Simulation summary

Sb4PTe7 in P-3m1
functional: r2SCAN+rVV10
volume: 31.0 Å3/atom

NiPdSe$_3$ in P2$_1$/m, #11
functional: r2SCAN meta-GGA
Ni 3d projected DOS at the Fermi level (states/eV per Ni atom): 0.64
Pd 4d projected DOS at the Fermi level (states/eV per Pd atom): 0.23
Se 4p projected DOS at the Fermi level (states/eV per Se atom): 0.36

PbPdF4 in I4/mcm
functional: r2SCAN meta-GGA
shear modulus G: 18.0 GPa
Young's modulus E: 50.0 GPa
ν: 0.39
mass per unit volume: 6.90 g/cm³
bulk modulus (K): 74.9 GPa
universal elastic anisotropy index: 0.65
expt.: density = 6.92 g/cm³ (KBrF4 type, X-ray)

ScMgRhSn in F-43m
functional: r2SCAN meta-GGA
ratio of bulk to shear moduli (K/G): 3.04
speed of sound (longitudinal): 4.89 km s⁻¹
shear sound velocity: 2.34 km s⁻¹
mean sound velocity v$_m$: 2.63 km s⁻¹
θ$_D$: 300 K
minimum lattice thermal conductivity: 0.78 W/mK

BaP$_3$ in C2/m, #12
functional: r2SCAN meta-GGA
E$_{hull}$: 34 meV per atom
cohesive energy: 3.85 eV atom⁻¹
mass per unit volume: 3.88 g/cm³

HfZr$_2$ in Cmcm, #63
functional: r2SCAN meta-GGA
wavelength at the reflectance minimum: 700 nm
reflectance at the dip: 59 %

VOF in Pnma
functional: r2SCAN+U
electron m* (∥ a): 1.1 mₑ
effective electron mass in the c direction: 4.5 mₑ
electron effective mass along the b axis: 11 mₑ

Au2AlBi in R-3m
functional: r2SCAN meta-GGA
lightness (L*): 88
a*: -3
b*: 3
chroma in the CIE L*a*b* colour space: 4

V$_2$Ga in Cmcm, #63
functional: r2SCAN meta-GGA
shear modulus G: 79.7 GPa
Young's modulus E: 202 GPa
ν: 0.27
mass per unit volume: 6.93 g/cm³
bulk modulus (K): 142 GPa
universal elastic anisotropy index: 1.5

Rb2KVF6 in C2/m
functional: r2SCAN+U
E$_{hull}$: 0.0 meV per atom
mass per unit volume: 3.58 g/cm³
expt.: Rb2KVF6 (elpasolite, Fm-3m): density = 3.59 g/cm³ (powder)

CsNa(BF$_4$)$_2$ in R$\bar{3}$, #148
functional: r2SCAN meta-GGA
Cs 5p orbital occupancy per atom: 6.0
barycentre of the filled part of the Cs 5p band referenced to the valence band edge E$_v$: -3.42 eV
B 2p orbital occupancy per atom: 0.8
barycentre of the filled part of the B 2p band referenced to the valence band edge E$_v$: -3.98 eV
F 2p orbital occupancy per atom: 5.6
barycentre of the filled part of the F 2p band referenced to the valence band edge E$_v$: -1.68 eV

C$_{32}$H$_{22}$As$_2$N$_4$O$_2$ in P$\bar{1}$, #2
functional: r2SCAN+rVV10
electron m* (∥ a): 4.7 mₑ

Sr2Au3Ga4Al in P-4m2
functional: r2SCAN meta-GGA
Fermi-level density of states: 0.39 per eV per atom

Ti$_3$AlCN MAX phase in P$\bar{3}$m1, #164
functional: r2SCAN meta-GGA
heat of formation: -1.19 eV atom⁻¹

Na$_2$Cu(SeO$_4$)$_2$ in P$\bar{1}$, #2
functional: r2SCAN meta-GGA
saturation magnetic polarisation J$_s$: 0.063 T

YCuSe$_2$ in P$\bar{4}$2$_1$m, #113
functional: r2SCAN meta-GGA
volume: 23.3 Å3/atom